First-principles data

Q: What does PBEsol ΔSCF on r2SCAN+rVV10 geometries give for an O atom (in a molecule with no bond to the surface; bonded to H and C; donating an H bond to O) of intact adsorbed tBuCOOH on α-cristobalite SiO2(101) with 4.9 single silanols per nm² (coverage 0.61 per nm²) (remark: its lab check passed, but had no case like this)?
A: The EB(O 1s) (adsorbate-free surface E_vac = 0, calibrated to one experimental line) is 539.32 eV and the O 1s BE shift from the substrate signal is 1.38 eV.

Task: estimate the r2SCAN ΔSCF result for an O atom (bonded to 3 Al at 1.75 to 1.83 Å; 3.3 Å into the amorphous Al2O3 from the electrode's outer plane) in a stack of metal-insulator-metal stack (amorphous Al2O3, W(110) electrodes, O excess of 6.2 atoms/nm²) (remark: atoms' shifts narrowly missed their lab check; one small model of the interface; the stack has a lower, rebuilt form; the shift's zero is unsure by a few tenths of an eV).
Answer: ΔEB(O 1s) relative to the a-Al2O3 average taken 3–5.5 Å from the metal electrode 0.00 eV

Q: What does RPBE//rev-vdW-DF2 give for the surface step Al(C2H5)2* + RuCl4* → Al(C2H5)2Cl* + RuCl3* on the aluminum-terminated (100) face of RuAl (remark: this method puts whole depositions too far uphill; a bond is so stretched that an adsorbate may be little more than its pieces)?
A: The reaction energy for separately adsorbed reactants and products is -0.79 eV.

Q: What does ωB97M-V//ωB97X-D3(BJ) give for gaseous GaFI (name: fluoroiodogallium)?
A: The change in cation energy upon geometry optimization from the neutral structure is -1.01 eV and the ΔE for anion relaxation from the neutral equilibrium structure is -0.64 eV.

Q: What does DFT-HSE06 give for Tc on Ga's site in wurtzite GaN (P63mc) (in its lowest form at each charge) (remark: not checked against measurements)?
A: The thermodynamic transition level ε(+1/0) relative to the valence band maximum at a hydrostatic volumetric strain of -1.5% is 2.370 eV, the thermodynamic transition level ε(+1/0) relative to the valence band maximum at a hydrostatic volumetric strain of +1.5% is 2.354 eV, the Fermi level above EV at which the stable charge state changes between +1 and 0, with -2% biaxial strain in the (001) plane is 2.312 eV, the Fermi level above EV at which the stable charge state changes between +1 and 0, with +2% biaxial strain in the (001) plane is 2.273 eV, the CTL (+1/0) from the valence band edge at -1% strain, [100] uniaxial loading, most favourable orientation is 2.326 eV and the CTL (+1/0) from the valence band edge at +1% strain, [100] uniaxial loading, most favourable orientation is 2.342 eV.

Task: estimate the r2SCAN on r2SCAN+rVV10 geometries result for the reaction Si-N + H2 → Si-H + H-N of one molecule with one Si-N bond in silicon-rich hydrogenated amorphous silicon nitride (SiN:H) with 13% H (modelled as Si52N56H16) (at one 1.71 Å bond picked as typical, with the attacked Si bonded to 4 N, and the leaving N to 3 Si at angles of 105° and 117° to the bond) (remark: not checked against measurements; the glass is a bond-switching model).
Answer: ΔE(free molecule + empty glass → pre-reaction complex) 0.05 eV

Task: estimate the DFT (LDA) result for Ca:Hf0.5Zr0.5O2 in the antipolar Pbca phase, 3.12 cation% Ca, with compensating V_O on 1.56% of O sites (epitaxially strained to the (001) plane of the polar phase at -1% biaxial strain, in its own lowest-energy orientation, single Zr16Hf15CaO63 SQS) (remark: not checked against measurements).
Answer: energy relative to the polar orthorhombic Pca2_1 film -17.5 meV per formula unit

Q: What does DFT-r2SCAN give for an O atom (bonded to 1 In and 2 Ga; 2.97 Å from the defect) at an O vacancy holding one H (charge +1; as H on metal; the missing O was bonded to 2 Ga and 1 Zn; nearest metals Ga at 1.7 Å, Zn at 1.8 Å, Ga at 2.8 Å, Zn at 3.4 Å and Ga at 3.7 Å) in InGaZnO4 in a low-density amorphous state at 5.24 g/cm³ (remark: such values missed their lab check; a learned potential made the glass; the structure isn't a minimum in HSE06; includes a lasting rearrangement of the glass)?
A: The ¹⁷O quadrupolar coupling constant C_Q is 5.94 MHz and the asymmetry parameter of the nuclear quadrupole interaction is 0.47.